{"formula": "TiNiSi-type LaPtSn", "sg": "Pnma, no. 62", "xc": "r2SCAN", "ΔEf [eV per atom]": -1.15}
{"formula": "LuBi3O6", "sg": "P-1, no. 2", "xc": "r2SCAN+U", "ΔEf [eV per atom]": -1.94}
{"formula": "SnSi2O6", "sg": "P-1, no. 2", "xc": "r2SCAN+rVV10", "ΔEf [eV per atom]": -2.57}
{"formula": "AcTe3", "sg": "Cmcm", "xc": "r2SCAN+D4", "ΔEf [eV per atom]": -1.24}
{"formula": "ordered RhGe0.5Si0.5", "sg": "Pmc21, no. 26", "xc": "r2SCAN", "ΔEf [eV per atom]": -0.68}
{"formula": "chalcopyrite InAlAs2", "sg": "I-42d", "xc": "r2SCAN", "ΔEf [eV per atom]": -0.51}
{"formula": "PbHg2Sc3Hf3N5", "sg": "P3m1, no. 156", "xc": "PBEsol", "ΔEf [eV per atom]": -1.49}
{"formula": "Nb5Si3P", "sg": "P63/mcm, no. 193", "xc": "r2SCAN", "ΔEf [eV per atom]": -0.69}
{"formula": "Y3AlBr3", "sg": "Pm-3m, no. 221", "xc": "r2SCAN+rVV10", "ΔEf [eV per atom]": -1.36}
{"formula": "Ac2GaAlO6", "sg": "P4/mmm, no. 123", "xc": "r2SCAN", "ΔEf [eV per atom]": -3.28}
{"formula": "Ba2Nb7O8F2", "sg": "I4/mmm, no. 139", "xc": "r2SCAN", "ΔEf [eV per atom]": -2.57}
{"formula": "CuSb4I11Br8Cl24", "sg": "P-1, no. 2", "xc": "rev-vdW-DF2", "ΔEf [eV per atom]": -0.45}
{"formula": "Cs3BaSrBiO6", "sg": "C2, no. 5", "xc": "r2SCAN", "ΔEf [eV per atom]": -1.87}
{"formula": "TiAs", "sg": "P63/mmc, no. 194", "xc": "LAK", "ΔEf [eV per atom]": -0.89}
{"formula": "Fe2Co3Al", "sg": "P-3m1, no. 164", "xc": "r2SCAN", "ΔEf [eV per atom]": -0.34}
{"formula": "Rh16Ge15B", "sg": "Pm", "xc": "r2SCAN", "ΔEf [eV per atom]": -0.51}
{"formula": "W4Al", "sg": "I4/m", "xc": "r2SCAN", "ΔEf [eV per atom]": -0.01}
{"formula": "CuTaW3Se2S6", "sg": "P63mc", "xc": "r2SCAN+rVV10", "ΔEf [eV per atom]": -0.83}
{"formula": "BAsO3", "sg": "P-3, no. 147", "xc": "r2SCAN+rVV10", "ΔEf [eV per atom]": -1.84}
{"formula": "Rb2HgSe", "sg": "Fm-3m, no. 225", "xc": "r2SCAN+rVV10", "ΔEf [eV per atom]": -0.92}
{"formula": "Pd2Cu8Be9Pb", "sg": "P4/nmm, no. 129", "xc": "r2SCAN", "ΔEf [eV per atom]": -0.15}
{"formula": "Ba2Pb4(OH)2S5", "sg": "R-3m", "xc": "vdW-DF3-opt2", "ΔEf [eV per atom]": -1.23}
{"formula": "MoTeSe", "sg": "C2/m", "xc": "rev-vdW-DF2", "ΔEf [eV per atom]": -0.45}
{"formula": "La3RhC4", "sg": "Immm, no. 71", "xc": "r2SCAN+rVV10", "ΔEf [eV per atom]": -0.27}
{"formula": "CsCaNdTe3", "sg": "Pmmn, no. 59", "xc": "vdW-DF-cx", "ΔEf [eV per atom]": -1.49}
{"formula": "KSn2I4Br", "sg": "P21/c, no. 14", "xc": "r2SCAN", "ΔEf [eV per atom]": -0.87}
{"formula": "KB4CN3", "sg": "P-6m2, no. 187", "xc": "r2SCAN", "ΔEf [eV per atom]": -0.99}
{"formula": "Ni4OsPt10Zn", "sg": "P4/mmm, no. 123", "xc": "r2SCAN", "ΔEf [eV per atom]": -0.13}
{"formula": "KPt2", "sg": "P6/mmm", "xc": "r2SCAN+rVV10", "ΔEf [eV per atom]": 0.16}
{"formula": "Hf5Pt2In4", "sg": "Pnma, no. 62", "xc": "r2SCAN", "ΔEf [eV per atom]": -0.62}
{"formula": "Na2Ta5N8", "sg": "P2/m, no. 10", "xc": "r2SCAN", "ΔEf [eV per atom]": -1.15}
{"formula": "KTl3Cl4", "sg": "Im-3m, no. 229", "xc": "r2SCAN+rVV10", "ΔEf [eV per atom]": -1.47}